Crystal & Symmetry & Case & experiment & Method & Result \\
\hline
zirconium diphosphide & #62 & - & - & DFT (r2SCAN) & elongation of the equilibrium crystal shape 1.03; particle flatness (Wulff model) 1.02; largest {hkl} Wulff area fraction 22 %; Wulff-averaged surface energy 1.21 J m-2; E$_f$ of a 5 nm nanoparticle -0.925 eV atom⁻¹; degree of sphericity of the equilibrium crystal habit 0.95 \\
strontium nickel oxide (SrNi$_4$O$_8$) & #166 & - & - & DFT (r2SCAN) & total magnetic moment per atom 0.00 μB per atom \\
calcium platinum antimonide (CaPtSb) & #62 & - & - & DFT (r2SCAN) & bulk modulus B 91 GPa \\
Au8In2Al & Immm & - & - & DFT (r2SCAN) & crystallographic density D$_x$ 14.89 g/cm^3; energy relative to competing phases 18 meV atom⁻¹; cohesive energy 3.43 eV atom⁻¹; D(E$_F$) 0.27 per eV per atom \\
strontium zinc oxide (SrZn$_7$O$_8$) & #8 & O vacancy defect ($\mathrm{Vac_{O}}$) & - & the study of a defect (r2SCAN, against HSE06's band edges) & ΔE$_f$ of the defect at midgap under optimal growth conditions for its formation -1.07 eV \\
Zn2SiO4-III & Pnma & neutral O vacancy, O-rich & - & DFT (r2SCAN) & defect formation energy 5.17 eV \\
Pt2Si & I4/mmm & - & formation enthalpy = -213 kJ/mol (298 K) & the RPA on formation and cohesion (on r2SCAN's orbitals) & random-phase-approximation (RPA) formation energy -0.66 eV atom⁻¹; atomisation energy per atom within the random phase approximation (RPA) 5.87 eV atom⁻¹ \\
CuPt-type In$_{0.5}$Ga$_{0.5}$P & - & - & - & DD-r2SCANH with spin-orbit coupling & difference between the lowest direct and fundamental band gaps (E$_{dir}$ − E$_g$) in DD-r2SCANH 0.00 eV \\
Hf3SiO8 & I-42m & - & - & hybrid DFT (HSE06) & calculated band-gap energy 6.33 eV \\
titanium(IV) carbonate & #147 & - & - & r2SCAN+rVV10 & average volume per atom 10.4 Å³ per atom \\
ordered Ta$_{2.5}$Nb$_{0.5}$C$_2$ & #12 & dilute P impurity & - & DFT (r2SCAN) & enthalpy of solution of P 1.14 eV; P solution enthalpy at saturation 2.79 eV; volume change per P solute atom 9.5 Å3 \\
Np-In compound NpIn$_3$ & #221 & - & - & DFT (r2SCAN) & crystallographic density D$_x$ 9.68 g/cm^3; energy relative to competing phases -64 meV atom⁻¹ \\